ScIn3O6 (space group Ia-3) by r2SCAN -> E_form -2.32 eV per atom
ScInSe3 (space group R3m) by r2SCAN+rVV10 -> E_form -1.30 eV per atom
Pt18Sn12Sb24F (space group P1), treated as non-magnetic by r2SCAN -> E_form -0.52 eV per atom
B2 TmIr by r2SCAN -> E_form -1.03 eV per atom
CaSc2Au3 (space group P4/mmm) by r2SCAN -> E_form -0.85 eV per atom
La24BiIn7O48 (space group Cm) by r2SCANh -> E_form -3.21 eV per atom
ZnNiTe3O8 (space group C2) by r2SCAN+U -> E_form -1.30 eV per atom
CaThV2O8 (space group I-4m2) by r2SCAN+U -> E_form -3.16 eV per atom
Sc5Pt3 (space group P63/mcm) by r2SCAN -> E_form -1.09 eV per atom
CaLa11In8Ga12O48 (space group F222) by r2SCANh -> E_form -2.68 eV per atom
InS (space group Pnnm) by HSE06 -> E_form -0.62 eV per atom [expt.: formation enthalpy = -0.7157 eV/atom (298.15 K)]
Ag3O4 (space group P2_1/c) by r2SCAN -> E_form -0.10 eV per atom